Computed values

When VNbCSn (P-6m2) is calculated with HSE (remark: doubtful: it includes the strain energy of another functional's geometry), the formation energy is -0.47 eV per atom.

We ran r2SCAN+rVV10 on VCsSe₂ (C2/c) (remark: doubtful: it includes the strain energy of another functional's geometry) and found that its formation energy is -1.18 eV per atom.

When TiNbMoZn (P4mm) is calculated with r²SCAN, the formation energy is -0.16 eV per atom.

When HgCd₂SnSe₄ (I4̄) is calculated with GGA-PBEsol, the formation energy is -0.34 eV per atom.